1. AlCu<sub>2</sub>Mo (space group #216): DFT (PBEsol) formation energy 0.19 eV atom⁻¹